| formula | space group | theory | result |
|---|---|---|---|
| Ba-Sr-Au compound BaSr₂Au | Cmcm, orthorhombic | r2SCAN+rVV10 | absolute value of eQV_zz/h at the strontium nucleus 11.6 MHz; frequency of the uppermost Sr NQR line 1.93 MHz |
| barium magnesium palladium antimonide Ba₂MgPd₄Sb₃ | P4̄m2, tetragonal | r²SCAN | absolute value of eQV_zz/h at the magnesium nucleus 6.38 MHz; frequency of the uppermost Mg NQR line 1.91 MHz |
| V₄SiC₂S | P6̄m2, hexagonal | r²SCAN | absolute value of eQV_zz/h at the sulfur nucleus 3.74 MHz; frequency of the uppermost S NQR line 1.87 MHz |
| sodium nickel scandium oxide Na₃Ni₂ScO₆ | C2/m, monoclinic | r2SCAN+U | absolute value of eQV_zz/h at the scandium nucleus 28.1 MHz; frequency of the uppermost Sc NQR line 5.57 MHz |